Simulation summary

When a (110) slab of ZnCN2 in I-42d is calculated with r2SCAN+rVV10, the E_surf is 0.53 J/m².
When ScHfAu4 in C2/m is calculated with DFT (PBEsol), the volumetric mass density is 15.65 g cm⁻³, the energy above the convex hull of competing phases is -29 meV/atom and the DOS at the Fermi level is 0.19 per eV per atom.
We ran DFT (r2SCAN) on LaZn2NbN4 in P3121 and found that its bulk modulus K is 140 GPa.
When SiO2 in Ibam is calculated with DD-RSH-CAM, the calculated minimum direct energy gap less the fundamental gap with the dielectric-dependent range-separated hybrid DD-RSH-CAM is 0.20 eV.